TiZn3 (space group P63/mmc), (0001) surface, 8.5 Å film | hybrid DFT (HSE06) | vacuum work function 3.9 eV
Ti2NbIn (space group Cmcm), (001) surface, 7.1 Å film | DFT (r2SCAN) | vacuum work function 4.3 eV
TaW5 (space group No. 12), (100) surface plane, 9.5-Å-thick slab | DFT (r2SCAN) | vacuum work function 4.2 eV
MgScPt (space group No. 189), (10-10) surface plane, 12.3-Å-thick slab | hybrid DFT (HSE06) | vacuum work function 3.3 eV
HfTiSi (space group No. 62), (010) surface plane, 9.1-Å-thick slab | optB88-vdW | vacuum work function 4.0 eV
Co2PdAl3 (space group P4/mmm), (110) surface, 4.0 Å film | HSE12s (remark: doubtful) | vacuum work function 4.6 eV
TiZn6 (space group No. 166), (0001) surface plane, 6.9-Å-thick slab | BEEF-vdW | vacuum work function 4.2 eV
Cr2ZrS4 (space group No. 12), (001) surface plane, 5.4-Å-thick slab | BEEF-vdW | vacuum work function 5.0 eV
Y3Cu2Zn4 (space group C2/m), (001) surface, 15.1 Å film | hybrid DFT (HSE06) | vacuum work function 3.1 eV
YAuSi, (001) film, approximately 12 Å thick, indexed in the ordered unit cell, with La on the outermost Y sites | WC | vacuum work function 2.1 eV
PdCu3, (100) film, thickness of about 7 Å, with substitution of the outermost Cu by Li | DFT-PBEsol | vacuum work function 3.6 eV
alpha′-Ag3In (space group Pm-3m), (311) surface, 3.7 Å film | DFT (r2SCAN) | vacuum work function 4.2 eV
Nb3Ru (space group No. 63), (001) surface plane, 6.8-Å-thick slab | DFT (LDA) | vacuum work function 4.3 eV
V3AsN (space group No. 63), (110) surface plane, 5.9-Å-thick slab | DFT-PBEsol | vacuum work function 3.9 eV
Hf2TiMoN2 (space group Amm2), (010) surface, 11.2 Å film | HISS | vacuum work function 3.8 eV
Pd4Ni5 (space group I4/mmm), (110) surface, 11.0 Å film | hybrid DFT (HSE06) (remark: doubtful: the run may have ended in a false, metastable or unconverged electronic or spin state) | vacuum work function 4.6 eV
Zr5Ga3 (space group I4/mcm), (101) surface, 11.9 Å film | hybrid DFT (HSE06) | vacuum work function 3.7 eV
Y4AsTe3 (space group No. 139), (100) surface plane, 6.0-Å-thick slab | hybrid DFT (HSE06) | vacuum work function 3.1 eV
Sr6AlSb2 (space group No. 189), (10-10) surface plane, 7.5-Å-thick slab | DFT-PBEsol | vacuum work function 2.6 eV
Sr5Ca2 (space group C2/m), (010) surface, 8.7 Å film | DFT-PBEsol | vacuum work function 2.6 eV
LaNiSiN (space group No. 129), (100) surface plane, 3.8-Å-thick slab | DFT (LDA) | vacuum work function 3.1 eV
Y4CoPd (space group No. 15), (001) surface plane, 7.6-Å-thick slab | hybrid DFT (HSE06) | vacuum work function 2.9 eV
Mg6MnGa2 (space group P-62m), (10-10) surface, 20.8 Å film | hybrid DFT (HSE06) (remark: not the ground state) | vacuum work function 3.8 eV
NiAgCu2 (space group No. 160), (11-20) surface plane, 3.9-Å-thick slab | DFT (r2SCAN) | vacuum work function 4.4 eV